Computed values

compound	system	functional	remark	smallest bond length between Cl of the adsorbate and Ta of the surface [angstrom]
atomic Cl adsorbate on Si-terminated TaSi₂(101̄2) with a preadsorbed Cl density of 7.9 per nm²	1.53 nm² of surface per periodic cell	rev-vdW-DF2	the surface itself rearranges; the layer rearranges into a lower form than its reference; the layer has a lower arrangement that the search missed; may include a further rebuilding of the surface	2.61